Computed values

rev-vdW-DF2 run on ordered GaTe₀.₆₂₅Se₀.₃₇₅ (#6), ordered Pm structure with 53% unlike-atom pairs finished: energy per atom referenced to the Pm-ordered phase with 36% unlike pairs = -5.636 meV atom⁻¹